Calculated properties

Pca21 ZrO2 (210)/I41/amd Mo2N (101) interface, which rearranged by r2SCAN+rVV10 (remark: this method missed its lab check) → normal component of the film's electronic dielectric tensor 5.01
Fd-3m C (100)/Fm-3m Rh (100) interface by r2SCAN+rVV10 (remark: this method missed its lab check) → normal component of the film's electronic dielectric tensor 5.88
P42/nmc HfO2 (001)/Fm-3m Ni (100) interface by r2SCAN+rVV10 (remark: this method missed its lab check) → normal component of the film's electronic dielectric tensor 4.44
P-1 HfZrO4(001) on Fm-3m Cu(100) by r2SCAN+rVV10 (remark: this method missed its lab check) → normal component of the film's electronic dielectric tensor 4.52
F-43m BN (110)/Fm-3m CoSi2 (110) interface by r2SCAN+rVV10 (remark: this method missed its lab check) → normal component of the film's electronic dielectric tensor 4.48
R-3c AlF3 (01-12)/Fm-3m TaC (100) interface by r2SCAN+rVV10 (remark: this method missed its lab check) → normal component of the film's electronic dielectric tensor 1.98
Pnma SrHfO3 (001)/Pm-3m NiAl (110) interface by r2SCAN+rVV10 (remark: this method missed its lab check) → normal component of the film's electronic dielectric tensor 4.13
P63/m Si3N4(0001) on Fm-3m Pd(111) by r2SCAN+rVV10 (remark: this method missed its lab check) → normal component of the film's electronic dielectric tensor 4.11
Pnma YScO3(100) on Fm-3m Pd(110) by r2SCAN+rVV10 (remark: this method missed its lab check) → normal component of the film's electronic dielectric tensor 4.43
P41212 SiO2 (001)/Fm-3m TaN (100) interface by r2SCAN+rVV10 (remark: this method missed its lab check) → normal component of the film's electronic dielectric tensor 2.25
I-42d SiO2 (001)/Fm-3m Ni (100) interface by r2SCAN+rVV10 (remark: this method missed its lab check) → normal component of the film's electronic dielectric tensor 2.21
P41212 SiO2 (001)/Im-3m Nb (100) interface by r2SCAN+rVV10 (remark: carriers leaked into the film; this method missed its lab check) → normal component of the film's electronic dielectric tensor 2.25
amorphous SiO2 on Ge(001), slab 1 of 3 by r2SCAN+rVV10 (remark: not checked against measurements) → normal component of the film's electronic dielectric tensor 2.27
Fm-3m BaF2 (111)/Fm-3m NiSi2 (111) interface by r2SCAN+rVV10 (remark: this method missed its lab check) → normal component of the film's electronic dielectric tensor 2.30
P42/nmc HfO2 (001) (distorted by relaxation)/P42/mnm MoO2 (001) interface by r2SCAN+rVV10 (remark: this method missed its lab check) → normal component of the film's electronic dielectric tensor 4.55
P41212 TeO2 (101)/Fm-3m Ag (111) interface by r2SCAN+rVV10 (remark: this method missed its lab check) → normal component of the film's electronic dielectric tensor 5.26
C2/c Y2SiO5 (20-1)/phosphorene interface, which rearranged by r2SCAN+rVV10 (remark: this method missed its lab check) → normal component of the film's electronic dielectric tensor 3.34
Pm-3m LaAlO3 (110)/Fm-3m Ni (100) interface by r2SCAN+rVV10 (remark: this method missed its lab check) → normal component of the film's electronic dielectric tensor 4.47
R-3m YOF (0001)/phosphorene interface by r2SCAN+rVV10 (remark: this method missed its lab check) → normal component of the film's electronic dielectric tensor 3.11
Fm-3m CaF2 (111)/Fm-3m Ni (111) interface by r2SCAN+rVV10 (remark: this method missed its lab check) → normal component of the film's electronic dielectric tensor 2.21
Si3N4/Si (001) interface, slab 3 of 3 by r2SCAN+rVV10 (remark: not checked against measurements) → normal component of the film's electronic dielectric tensor 3.79
Fd-3m MgAl2O4(100) on Fm-3m Pd(100) by r2SCAN+rVV10 (remark: this method missed its lab check) → normal component of the film's electronic dielectric tensor 2.94
Pbca HfO2 (010)/Im-3m Fe (110) interface by r2SCAN+rVV10 (remark: this method missed its lab check) → normal component of the film's electronic dielectric tensor 4.88
Pca21 HfO2 (110)/Pm-3m RuAl (110) interface by r2SCAN+rVV10 (remark: this method missed its lab check) → normal component of the film's electronic dielectric tensor 4.78
P42/nmc ZrO2(101) on Fm-3m Ir(111) by r2SCAN+rVV10 (remark: this method missed its lab check) → normal component of the film's electronic dielectric tensor 5.12
Pnma LaScO3 (001)/Fm-3m Ag (110) interface by r2SCAN+rVV10 (remark: this method missed its lab check) → normal component of the film's electronic dielectric tensor 4.73
Pca21 ZrO2 (110)/Fm-3m Pt (111) interface by r2SCAN+rVV10 (remark: this method missed its lab check) → normal component of the film's electronic dielectric tensor 5.11
Fm-3m CaF2(111) on I4/mmm WSi2(110) by r2SCAN+rVV10 (remark: this method missed its lab check) → normal component of the film's electronic dielectric tensor 2.21
Pca21 ZrO2(210) on Fm-3m Al(111) by r2SCAN+rVV10 (remark: this method missed its lab check) → normal component of the film's electronic dielectric tensor 5.00
Cm ScAl3N4 (010)/1L-MoSe2 interface by r2SCAN+rVV10 (remark: this method missed its lab check) → normal component of the film's electronic dielectric tensor 4.80
Pca21 ZrO2 (210)/P4/mmm TiAl (101) interface by r2SCAN+rVV10 (remark: this method missed its lab check) → normal component of the film's electronic dielectric tensor 5.00
Pnma YScO3(100) on monolayer WS2 by r2SCAN+rVV10 (remark: this method missed its lab check) → normal component of the film's electronic dielectric tensor 4.43